Calculated properties

r2SCAN predicts that a neutral H interstitial defect in NbPdGe (space group No. 189) (simulation box of 27 atoms) has an electronic density of states near the Fermi level (within about 0.4 eV) of 0.633 states/eV per atom.